Formula, Functional, Ambipolar carrier mobility [cm2/V·s]
cotunnite-type BaBrCl, "PBEsol, with HSE06's band energies", 1.1